HSE06 run on beta-Ga2O3 [C2/m], Sr on Ga's site, charge 0, spin 1/2, on the Ga site with 6 O at a mean 2.00 Å, about C1 symmetry, nucleus: Sr with 7 O at 2.25 to 2.95 Å, part of the defect, 2.39 Å from the atom with the most spin (remark: a lower, rearranged state exists; the isotropic part lacks core polarization) finished: isotropic ⁸⁷Sr hyperfine coupling a = -4.93 MHz, axial ⁸⁷Sr hyperfine coupling b (A∥ = a + 2b) = -4.82 MHz
r2SCAN run on P substituted at the Ta position in non-crystalline Ni50Ta50, mean over sites (remark: not checked against measurements; a learned potential made the glass; only 1 site gave a value; sites were chosen for an easy hop of the host's atom) finished: binding energy to a neighbouring Ta vacancy (positive if they attract) = 0.01 eV
HSE06 ΔSCF on r2SCAN+rVV10 geometries run on 4H-SiC(000-1) with a full monolayer of hydrogen atop the surface carbon atoms, O atom (in HO2; bonded to O, and to C of the surface) of reacted O2 (turned into HO2 (with H from the slab, on C)), coverage 1.02 per nm² (remark: not checked against measurements; other products may be lower; less sure, as electrons probably drifted into a level that the hole pulls down) finished: core-level O 1s binding-energy shift (relative to O bonded to 2 H in gaseous H2O) = -3.08 eV
ωB97M-V/SMD//B3LYP-D4 run on the aqueous reaction SiHF2(SiH3) + NH2OH → SiF2(ONH2)(SiH3) + H2, undissociated molecules at 1 mol/L in pure water, no explicit solvent (remark: checked against only a few measurements) finished: Gibbs energy of reaction at 25 °C = -79.2 kJ/mol, electronic energy of reaction = -78.2 kJ/mol
HSE06 on r2SCAN geometries run on non-crystalline InGaZnO4, O atom (bonded to 2 In, 1 Ga and 1 Zn; 3.22 Å from the defect) at an O vacancy with one H 2.4 Å away (charge -1; as H on metal; the missing O was bonded to 3 In and 1 Ga; the metals nearest to the vacant site are Ga at 1.4 Å, In at 1.9 Å, In at 2.1 Å, In at 2.5 Å and Ga at 3.4 Å) (remark: such values missed their lab check; a learned potential made the glass; it may ionize in a larger cell; metals trap two of the electrons, and in HSE06 such forms are almost never as stable as charge +1) finished: quadrupole coupling C_Q of ¹⁷O = 2.27 MHz
RPBE//rev-vdW-DF2 run on PF3 adsorbed on the Rh(100) surface (remark: the same calculation in rev-vdW-DF2 missed its lab check on binding energies) finished: harmonic free energy of adsorption at 10 Pa (200 °C) = 0.00 eV, harmonic free energy of adsorption at 10 Pa (300 °C) = 0.25 eV, harmonic free energy of adsorption at 10 Pa (400 °C) = 0.49 eV
r2SCAN ΔSCF on r2SCAN+rVV10 geometries run on bare (100)-oriented copper surface, N atom (bonded to 3 H, and to Cu of the surface) of intact adsorbed NH3, coverage 0.99 per nm² finished: core-level N 1s binding energy (from the Fermi level, calibrated to one measured line) = 400.22 eV
DD-RSH-CAM run on argutite (GeO2), Sr_Ge (remark: a charge may not be stable; the host's gap may be too wide) finished: transition level above valence band (0/-1) = 2.01 eV, transition level below conduction band (0/-1) = 3.18 eV, transition level above valence band (-1/-2) = 2.08 eV, transition level below conduction band (-1/-2) = 3.11 eV
LAK on r2SCAN geometries run on amorphous In-Ga-Zn-O (In:Ga:Zn = 1:3:2), O atom (bonded to 2 Ga and 1 Zn; 2.70 Å from the defect) at an O vacancy (charge 0; the missing O was bonded to 1 In and 2 Ga; nearest metals Ga at 1.8 Å, In at 1.8 Å, Ga at 2.8 Å, Ga at 3.3 Å and Zn at 3.3 Å) (remark: such values missed their lab check; a learned potential made the glass) finished: quadrupole coupling C_Q of ¹⁷O = 5.29 MHz
PBEsol on HSE06 geometries run on monoclinic HfO2 [P21/c], C_O–Ca_Hf center, charge 0, spin 1, on the O site with 3 Hf at a mean 2.08 Å, about C1 symmetry, nucleus: O with 3 Hf at 2.02 to 2.10 Å, 2.67 Å from the atom with the most spin (remark: the sign means little, as η is near 1) finished: quadrupole coupling eQVzz/h of ¹⁷O = -0.61 MHz
PBEsol on r2SCAN geometries run on Ga substituted at the Ru position in non-crystalline Ru46W28N26, mean over sites (remark: not checked against measurements; a learned potential made the glass; only 2 sites gave a value; sites were chosen for an easy hop of the host's atom) finished: binding energy to a neighbouring Ru vacancy (positive if they attract) = 0.36 eV
r2SCAN run on amorphous In-Ga-Zn-O (In:Ga:Zn = 1:1:4), Zn atom (neighbours O at 1.89, 1.92 and 2.05 Å; nearest metal Ga at 2.87 Å; 2.05 Å from the defect) at an O vacancy with one H 2.5 Å away (charge 0; as H on metal; the missing O was bonded to 1 In, 1 Ga and 2 Zn; the metals nearest to the vacant site are Ga at 1.8 Å, Zn at 2.1 Å, In at 2.4 Å, Zn at 2.5 Å and Ga at 3.3 Å) (remark: not checked against measurements; a learned potential made the glass; the isotropic part lacks core polarization; this form is never the stable one in HSE06) finished: isotropic ⁶⁷Zn hyperfine coupling = 55.7 MHz, principal ⁶⁷Zn hyperfine value (smallest in size) = 46.3 MHz, principal ⁶⁷Zn hyperfine value (middle in size) = 50.9 MHz, principal ⁶⁷Zn hyperfine value (largest in size) = 70.0 MHz